DFT results

formula & space group & method & formation energy [eV per atom] \\
\hline
Cs$_{2}$LiMnH$_{6}$ & No. 164 & DFT (r2SCAN) & -0.3 \\